Within DFT-HSE06, monoclinic K$_{3}$S$_{6}$SmU$_{2}$ (C2/m, monoclinic) (remark: 4f levels left out) is found to have a calculated electronic band gap of 0.74 eV.
tetragonal Ge$_{4}$HfZr$_{4}$ (P4$_{1}$2$_{1}$2, tetragonal) was studied in DFT-r2SCAN, where its calculated electronic band gap equals 0.00 eV.
Within DFT-r2SCAN, monoclinic Cr$_{2}$O$_{8}$PaRb (C2/m, monoclinic) is found to have a calculated electronic band gap of 0.13 eV.
Within DFT-r2SCAN, cubic CaScZn$_{4}$ (F-43m, cubic) is found to have a calculated electronic band gap of 0.00 eV.
Y4Ga3Sn (Imm2) was studied in DFT-r2SCAN, where its calculated electronic band gap equals 0.00 eV.
tetragonal Cl$_{5}$Cs$_{2}$MoS (I4mm, tetragonal) was studied in DFT-HSE06, where its calculated electronic band gap equals 2.18 eV.
monoclinic CaF$_{6}$V (C2/m, monoclinic) was studied in DFT-HSE06, where its calculated electronic band gap equals 3.32 eV.
Within DFT-HSE06, trigonal BaCs$_{3}$O$_{8}$Tc$_{2}$ (P-3m1, trigonal) is found to have a calculated electronic band gap of 0.00 eV.
GdMn3V4O12 (R-3) was studied in DFT-HSE06, where its calculated electronic band gap equals 1.56 eV.
Within DFT-HSE06, Ti3Ru4Sn (Pmmm) is found to have a calculated electronic band gap of 0.00 eV.
Within DFT-HSE06, rhombohedral O$_{6}$SbSr$_{3}$ (R-3, rhombohedral) is found to have a calculated electronic band gap of 0.55 eV.
orthorhombic Al$_{2}$BaSe$_{4}$ (Cccm, orthorhombic) was studied in DFT-HSE06, where its calculated electronic band gap equals 4.03 eV.
KI2 (C2/m) was studied in DFT-HSE06, where its calculated electronic band gap equals 2.39 eV.
NaRa4CuO4(CO3)2 (I-42m) was studied in DFT-r2SCAN, where its calculated electronic band gap equals 1.44 eV.
marshite (copper iodide) was studied in DFT-HSE06, where its calculated electronic band gap equals 2.72 eV. Measurements on it find a band gap of 3.0 eV (approximate).
monoclinic PaPu$_{2}$Rb$_{2}$S$_{6}$ (C2/m, monoclinic) was studied in r2SCAN+rVV10, where its calculated electronic band gap equals 0.16 eV.